Computed values

## Ni3RuSi8 (Fmmm, No. 69), substitutional indium on the silicon site (InSi), 1/16 substitution
DFT-PBEsol results
substitution energy: 1.42 eV